Sc2TiO3 [P-3m1] by MACE-MPA-0 (machine-learned potential) -> lowest optical-branch frequency at the BZ center (negative for an imaginary mode) 133.1 1/cm